Computed values

Task: estimate the HSE06 hybrid DFT result for tetragonal In2 K1 Se3 Te1 Tl1 (P4/mbm).
Answer: computed smallest valence-to-conduction band separation at the same k-point 1.85 eV

Task: estimate the HSE06 hybrid DFT result for monoclinic Al6 Cs1 Ge2 Rb1 Sb4 (C2/c).
Answer: computed smallest valence-to-conduction band separation at the same k-point 0.46 eV, computed electronic band gap E_g with SOC included 0.37 eV, volumetric mass density 4.16 g/cm³ and decomposition energy (negative if stable) 83 meV/atom